Simulation summary

compound & symmetry & system & theory & remark & result \\
\hline
BiMgO(PO4) & P21/c & - & r2SCAN & - & mean atomic volume 12.6 Å^3/atom \\
Sr7Nb2O12 & P2/c & (100) surface & r2SCAN & may be polar & surface energy 1.49 J/m2 \\
LiCuAl2Se4 & P2221 & - & r2SCAN+rVV10 & - & mean atomic volume 22.0 Å^3/atom \\
Al₂MnO₅ & Cc & (010) surface plane & r2SCAN & - & surface energy 2.08 J/m2 \\
KAu & Pm-3m & - & r2SCAN+rVV10 & - & bulk modulus B 21 GPa \\
RhRu₃Si₄ & Im-3m & - & r2SCAN & - & ρ 8.60 g/cm3; energy above the convex hull of competing phases 115 meV per atom; cohesive energy (E_coh) 5.97 eV/atom; density of states at the Fermi level 0.42 per eV per atom \\
Ga₂Ir₅Ca₂ & R-3m & (11-29) surface plane & r2SCAN & on (11−29), next to Ca, Ga and Ir & r2SCAN final-state (FS) energy of N₂ split into neighbouring adsorbates 0.37 eV \\
TaBe₃N₃ & P-6m2 & - & r2SCAN & - & shear modulus 195 GPa; tensile modulus 466 GPa \\
Bi₃AuSr₅ & P6₃/mcm & - & r2SCAN+rVV10 & - & net spin moment 0.00 μB/atom \\
WTi₁₁Hf₄O₃₂ & P1 & non-spin-polarized & HSE06 & - & calculated E_gap 1.57 eV \\
Sc2ZrW2ReOs2 & R-3m & (10-11) surface & r2SCAN & - & WF 3.76 eV \\
Sm₁₈Si₄As₁₇ & P-3m1 & - & r2SCAN & - & E_f -1.58 eV/atom \\
NbAl₃Ca₃Si₂O₁₄ & P321 & - & an estimate of Ce³⁺'s light (r2SCAN+U ΔSCF and a learned potential's force constants, scaled to measurement) & - & est. Ce(III) 5d-to-4f transition energy in emission 3.27 eV \\
In₂AlB₃O₉ & P-3c1 & - & HSE06 & - & calculated direct band gap 5.69 eV; calculated Eg^SOC 5.31 eV; ρ 5.02 g/cm3; energy above the convex hull of competing phases 12 meV per atom \\
In₂O₃ (indium sesquioxide) & Pbcn & ion: Cu, by: interstitial, directions: 1 & a search for hops corrected in HSE06 (with a learned potential, which alone relaxed some or all structures) & - & HSE06 diffusion barrier for interstitial copper along the most favourable path 0.37 eV \\
Sn₃Ga₅In₇Zr₅ & I4/m & - & r2SCAN & - & E_f -0.32 eV/atom \\